Computed values

Task: estimate the phonons alone in PBEsol, at 300 K result for OsMoTa2 (Fm-3m, #225).
Answer: electronic mean free path ℓ at room temperature 28.6 nm